Computed values

[SCAN] face-centered cubic platinum: compression modulus = 295 GPa [expt.: bulk modulus = 273 GPa (300 K, isothermal, Vinet equation-of-state fit to shock and static data)]
[AM05] TaNbO5 [Immm]: calculated energy band gap = 1.65 eV